DFT results

| Crystal | Symmetry | Case | Method | Defect formation enthalpy ΔHf [eV] |
|---|---|---|---|---|
| hexagonal Ta5BGe3 | P6_3/mcm | neutral tantalum vacancy defect (8-fold site), 36-atom cell, μi = μi(pure element) | r²SCAN+D3(BJ) | 0.90 |